First-principles data

titanium orthosilicate (TiSiO4) in F-43m, conduction electrons
functional: r²SCAN+SOC
absolute Seebeck coefficient S(T = 600 K) at doping level N = 1e+18 cm⁻³: -824 uV/K
absolute Seebeck coefficient S(T = 600 K) at doping level N = 1e+19 cm⁻³: -625 uV/K
absolute Seebeck coefficient S(T = 600 K) at doping level N = 1e+20 cm⁻³: -427 uV/K
absolute Seebeck coefficient S(T = 600 K) at doping level N = 1e+21 cm⁻³: -230 uV/K

Cs2GeF6 in Fm-3m
functional: DFT-r2SCAN
mean on-site force constant Φ_ii of Cs: 33 N/m
mean on-site force constant Φ_ii of Ge: 609 N/m
mean on-site force constant Φ_ii of F: 141 N/m

chalcopyrite ZnSnN2 in I-42d, at 300 K
functional: DFT-r2SCAN
cutoff frequency for 50% of the phonon heat transport: 71 cm-1
cutoff frequency for 90% of the phonon heat transport: 168 cm-1

MnOSe in Pnma, at 600 K
functional: r²SCAN+rVV10
median v_g of heat-carrying phonons along the κ_max direction: 2.6 km/s
median τ of heat-carrying phonons along the κ_max direction: 12 ps

Ca8Bi3Sb3 in C2, at T = 300 K
functional: r²SCAN+rVV10
remark: metallic, and in good metals electrons carry most of the heat; the lattice part leaves out scattering by electrons, so may be too high
phononic part of the thermal conductivity for heat flow along the crystallographic a axis: 1.0 W/m-K
κ_L,b: 0.99 W/m-K
κ_L along c: 1.0 W/m-K

dinickel silicide (Ni2Si) in Pmmn
functional: DFT-r2SCAN
ρ(300 K): 12 μΩ cm
lab value: Ni2Si (orthorhombic, Pnma): resistivity 25 μΩ cm (approximate)

HfCoAs in Pnma, conduction electrons
functional: HSE06+SOC
peak τ-scaled power factor σS²/τ at 300 K: 5.2 ×10¹⁰ W/(m K² s)
peak τ-scaled power factor σS²/τ at 600 K: 12 ×10¹⁰ W/(m K² s)
peak τ-scaled power factor σS²/τ at 900 K: 19 ×10¹⁰ W/(m K² s)

CaCd2Sb2 in P-3m1
functional: r²SCAN+SOC
remark: The undoped crystal's own electrons and holes change the coefficient by 10 μV/K or more up to 10¹⁸ per cm³ at 600 K and up to 10¹⁹ at 900 K, and the second set's often at heavier doping and lower temperature too. Those values, of which some even have their sign reversed, hang on the gap, and on giving electrons and holes the same relaxation time. r2SCAN usually makes a gap too narrow. HSE06 gives these bands a gap of 0.56 eV
S_undoped(300 K) with DOS scattering: 194 uV/K
S_undoped(600 K) with DOS scattering: 61 uV/K
S_undoped(900 K) with DOS scattering: 28 uV/K